Simulation summary

single Cu adatom on a free-standing pristine InSe monolayer, where it lands; r2SCAN+rVV10; Bader charge of Cu: 0.30 e; shortest Cu-Se distance: 2.38 Å; shortest Cu-In distance: 2.76 Å
amorphous-phase Ga₂O₃, O atom (bonded to 3 Ga; 2.60 Å from the defect) at an O vacancy (charge +2; the missing O was bonded to 3 Ga; nearest metals Ga at 2.0 Å, Ga at 2.1 Å, Ga at 2.7 Å, Ga at 3.0 Å and Ga at 3.0 Å); DFT-r2SCAN (remark: such values missed their lab check; a learned potential made the glass); quadrupole coupling C_Q of ¹⁷O: 4.29 MHz; field-gradient asymmetry η: 0.59
amorphous SiO₂ functionalized with Si-CH₃ at 4.1 groups per nm², etch step (*O)3Si(CH3) + HCl(g) → (*O)2SiCl(CH3) + *OH (HCl breaking the Si-O back bond), at the Si that starts bonded to O at 1.62, O at 1.64, O at 1.67 and C at 1.85 Å, whose 1.62 Å bond breaks, 1.45 nm² cell; r2SCAN+rVV10 (remark: not checked against measurements; one patch of a glass that a learned potential made; one site of one small amorphous model); adsorption energy before reaction (negative if bound): -0.32 eV; reaction energy (from the separated reactants to the product, at the best site found): -1.59 eV
reaction Al(CH2CHCH2)(N(CH3)2)* → Al(N(CH3)2)* + CH2CHCH2* on Al/Rh-terminated RhAl(110); RPBE//rev-vdW-DF2 (remark: this method puts whole depositions too far uphill); reaction energy (each species adsorbed separately): -0.45 eV